Simulation summary

When the (001) surface of SrAg2Te2 in C2/c (10.1 Å film) is calculated with r²SCAN, the electron affinity is 3.0 eV.